* Ge(111), with one H on each top Ge atom, etch step (*Ge)SiH3 + HF(g) → *GeH + SiH3F(g) (HF breaking the last Si-Ge back bond), 1.25 nm² cell: r2SCAN+rVV10 length of the new Ge-H bond in the product 1.54 Å
* hydroxylated monoclinic HfO2(001), with 7.6 bridging OH per nm², surface O atom (bonded to 2 Hf, and to Hf of the adsorbate; 0.8 Å below the adsorbate-free surface's top heavy atom; one of 2 alike) beside the adsorbed product of the step O-HfCl3* + H2O → O-HfCl2(OH)* + HCl (earlier: HfCl4 binds at O-H and loses Cl as HCl), coverage 0.95 per nm²: r2SCAN ΔSCF on r2SCAN+rVV10 geometries (remark: its lab check passed, but had no case like this; the product may have lower forms) core-level O 1s binding energy (from the vacuum level of the adsorbate-free surface, calibrated to one measured line) 535.11 eV, core-level O 1s binding-energy shift (relative to the substrate's own line) -0.19 eV, initial-state part of the O 1s shift (relative to the substrate's own line) -0.31 eV, final-state (screening) part of the O 1s shift (relative to the substrate's own line) 0.12 eV